Computed values

At the PBEsol level, BiGaO<sub>3</sub> (space group Pmc2<sub>1</sub>) shows a static dielectric constant of 45.1.
At the PBEsol level, F<sub>2</sub>H<sub>4</sub>K<sub>2</sub>MgZn (space group I4/mmm) (remark: doubtful) shows a static dielectric constant of 11.7.
At the r2SCAN level, Cs2Ac2SeS3 (space group Pm) (+0.8% uniaxial strain along [100]) shows a static dielectric constant of 11.4.
When GaP (F-43m) is measured, the static permittivity is 11 (298 K). At the r2SCAN level, 2H-gallium phosphide shows a static dielectric constant of 11.1.
According to PBEsol, BiCuSrTe<sub>3</sub> (space group P2<sub>1</sub>/m) (remark: doubtful) has a static dielectric constant of 29.9.
At the r2SCAN level, Cl<sub>2</sub>Cs<sub>2</sub>I<sub>2</sub>Mg (space group I4/mmm) (-0.75% uniaxial strain parallel to [100]) shows a static dielectric constant of 15.6.
According to PBEsol, Rb2PtO2 (space group Immm) has a static dielectric constant of 9.8.
According to r2SCAN, Ag<sub>2</sub>CdS<sub>4</sub>Si (space group Pmn2<sub>1</sub>) (+1.2% (010) biaxial strain) has a static dielectric constant of 8.9.
At the PBEsol level, AsCd<sub>2</sub>Cl (space group I-42d) (remark: doubtful) shows a static dielectric constant of 14.1.
At the r2SCAN level, K<sub>4</sub>O<sub>6</sub>SSe (space group P3m1) (-2% (0001) biaxial strain) shows a static dielectric constant of 7.4.
At the PBEsol level, BrH<sub>4</sub>ILiNaO<sub>2</sub> (space group Pm) (4 GPa) shows a static dielectric constant of 6.6.
According to PBEsol, aluminium vanadate (AlVO<sub>4</sub>) (space group F-43m) has a static dielectric constant of 4.4.